Computed values

compound, symmetry, case, theory, remark, result
monoclinic HfO2, #14, "strontium-titanium pair (Sr_Hf–Ti_Hf), charge -1, spin 1/2, about C1 symmetry, nucleus: Hf with 7 O at 2.04 to 2.21 Å, 2.16 Å from the atom with the most spin", DD-PBE0 on HSE06 geometries, this charge is never the stable one, ∫(ρ↑ − ρ↓) dV over the atom's Voronoi cell -0.006 electrons
3C-SiC, F-43m, "Mn on Si's site, 3C polytype, charge -2, spin 5/2, about Td symmetry, nucleus: Mn with 4 C at 2.06 Å, part of the defect and with the most spin", hybrid DFT (HSE06), -, ∫(ρ↑ − ρ↓) dV over the atom's Voronoi cell 4.296 electrons; Ns↑ − Ns↓ in the atom's PAW sphere 0.031 electrons; net p-electron spin within the atom's projector augmented-wave sphere 0.103 electrons; d-orbital spin population in the atom's PAW sphere 3.957 electrons